Calculated properties

Q: What does GGA-PBE give for BaTiO3 in Amm2 (+1.2% biaxial strain in the (001) plane)?
A: The total energy per atom referenced to zero strain is 3.250 meV atom⁻¹ and the mean in-plane stress (negative in compression) is 3.459 GPa.

Task: estimate the SevenNet-0 (machine-learned potential) result for As3In6PSb2 in P3m1 (ε_biax = -1.2% in the (0001) plane).
Answer: total energy per atom referenced to zero strain 1.648 meV atom⁻¹ and mean in-plane stress (negative in compression) -0.881 GPa

Task: estimate the LAK result for rock-salt InN in Fm-3m (ε_biax = +1.5% in the (001) plane).
Answer: total energy per atom referenced to zero strain 4.631 meV atom⁻¹ and mean in-plane stress (negative in compression) 3.973 GPa

Q: What does PET-OMAD-S (machine-learned potential) give for O6SiSnZn2 in R3 (ε_biax = +2.4% in the (0001) plane)?
A: The total energy per atom referenced to zero strain is 15.08 meV atom⁻¹ and the mean in-plane stress (negative in compression) is 9.598 GPa.

Q: What does GGA-PBEsol give for Cl6Cs4Zn in Im-3m (+1.5% axial strain in the [001] direction)?
A: The total energy per atom referenced to zero strain is 0.231 meV atom⁻¹ and the uniaxial stress (tension positive) is 0.230 GPa.

Q: What does EAM (force field) give for WMo in C2/m (+1% uniaxial strain along [010])?
A: The total energy per atom referenced to zero strain is 1.760 meV atom⁻¹ and the uniaxial stress (tension positive) is 3.571 GPa.

Task: estimate the CHGNet 0.3.0 (machine-learned potential) result for GeO4Sn in Cmmm (ε_biax = -3% in the (010) plane).
Answer: total energy per atom referenced to zero strain 33.50 meV atom⁻¹ and mean in-plane stress (negative in compression) -17.35 GPa

Q: What does MEAM (force field) give for MnCoNi2 in Pmmm (-3% uniaxial strain along [001])?
A: The total energy per atom referenced to zero strain is 7.102 meV atom⁻¹ and the uniaxial stress (tension positive) is -7.062 GPa.

Q: What does CHGNet 0.3.0 (machine-learned potential) give for AsIn4P3 in R3m (applied [1-100]–[0001] shear of +1.12%)?
A: The total energy per atom referenced to zero strain is 0.074 meV atom⁻¹ and the shear component of the stress tensor is 0.078 GPa.

Task: estimate the rigid-ion Morse (force field) result for TiSiO4 in P-6m2 (+2% uniaxial strain along [1-100]).
Answer: total energy per atom referenced to zero strain 2.440 meV atom⁻¹ and uniaxial stress (tension positive) 1.996 GPa

Q: What does MACE-MPA-0 (machine-learned potential) give for MgO3Si in C2/m (+2% equibiaxial strain in (001), other strain components zero)?
A: The total energy per atom referenced to zero strain is 7.511 meV atom⁻¹ and the mean in-plane stress (negative in compression) is 5.809 GPa.

Task: estimate the PBE+D3(BJ) result for trigonal Te (+1% axial strain in the [1-100] direction).
Answer: total energy per atom referenced to zero strain 0.290 meV atom⁻¹ and uniaxial stress (tension positive) 0.299 GPa

Task: estimate the GFN1-xTB (tight binding) result for GeN8Si5 in Pm (ε_biax = +2.25% in the (001) plane).
Answer: total energy per atom referenced to zero strain 11.34 meV atom⁻¹ and mean in-plane stress (negative in compression) 6.878 GPa

Q: What does GGA-PBE give for GeO3Zn in C2/c (+1.2% axial strain in the [001] direction)?
A: The total energy per atom referenced to zero strain is 0.322 meV atom⁻¹ and the uniaxial stress (tension positive) is 0.903 GPa.

Task: estimate the SevenNet-l3i5+D3(BJ) (machine-learned potential) result for LuScO2Br2 in P4mm (-3.6% biaxial strain in the (001) plane, other dimensions held).
Answer: total energy per atom referenced to zero strain 32.66 meV atom⁻¹ and mean in-plane stress (negative in compression) -8.353 GPa

Q: What does r²SCAN give for O6Se2Sn in Pa-3 (+0.75% axial strain in the [001] direction)?
A: The total energy per atom referenced to zero strain is 0.056 meV atom⁻¹ and the uniaxial stress (tension positive) is 0.235 GPa.

Q: What does PET-OMAD-S (machine-learned potential) give for MnWCoNi in Fmmm (+0.75% biaxial strain in the (001) plane)?
A: The total energy per atom referenced to zero strain is 2.203 meV atom⁻¹ and the mean in-plane stress (negative in compression) is 4.038 GPa.

Task: estimate the PET-OMAD-S (machine-learned potential) result for NbSe8Ta in P422 (-2.25% equibiaxial strain in (001), other strain components zero).
Answer: total energy per atom referenced to zero strain 9.824 meV atom⁻¹ and mean in-plane stress (negative in compression) -3.396 GPa

Task: estimate the GGA-PBE result for Hg4ZnTe5 in I-4m2 (+1.5% biaxial strain in the (110) plane).
Answer: total energy per atom referenced to zero strain 1.723 meV atom⁻¹ and mean in-plane stress (negative in compression) 0.536 GPa

Q: What does GGA-PBE give for CdZn2O3 in P3m1 (+1% biaxial strain in the (0001) plane)?
A: The total energy per atom referenced to zero strain is 1.227 meV atom⁻¹ and the mean in-plane stress (negative in compression) is 1.539 GPa.

Q: What does RPBE give for alpha-GeTe in R3m (+1.2% axial strain in the [0001] direction)?
A: The total energy per atom referenced to zero strain is 0.110 meV atom⁻¹ and the uniaxial stress (tension positive) is 0.223 GPa.

Q: What does GGA-PBEsol give for BiFe2LaO6 in R3 (+1.6% equibiaxial strain in (0001), other strain components zero) (remark: doubtful)?
A: The total energy per atom referenced to zero strain is 7.157 meV atom⁻¹ and the mean in-plane stress (negative in compression) is 5.995 GPa.

Q: What does MACE-MPA-0 (machine-learned potential) give for GaAlO3 in R3c (-0.5% uniaxial strain along [1-100])?
A: The total energy per atom referenced to zero strain is 0.235 meV atom⁻¹ and the uniaxial stress (tension positive) is -1.627 GPa.

Q: What does PBE+D3(BJ) give for GaAlAsSb in R3m (+2% biaxial strain in the (0001) plane)?
A: The total energy per atom referenced to zero strain is 7.898 meV atom⁻¹ and the mean in-plane stress (negative in compression) is 2.328 GPa.